compound, space group, theory, states at the Fermi level [per eV per atom]
TaNb2Sn, P4/mmm, DFT-r2SCAN, 0.69
Ca8Pt2In, C2/m, DFT-r2SCAN, 0.61
LuNiH4, Cmcm, DFT-r2SCAN, 0.13
SrZn6Si2, P4/mmm, DFT-r2SCAN, 0.20
CrRh, C2/m, DFT-r2SCAN, 0.75
SrCaSi3, Cmcm, DFT-r2SCAN, 0.38
Sr8Pt2Au3, Cmmm, DFT-r2SCAN, 0.61
Y4C2TeSe, P-6m2, DFT-r2SCAN, 0.10
YNbRu2, Fm-3m, DFT-r2SCAN, 0.17
La2Pd3PtSb4, P-4m2, DFT-r2SCAN, 0.35
V5Mo3, Cmmm, DFT-r2SCAN, 1.05
SrAuInGa2, Imm2, DFT-r2SCAN, 0.32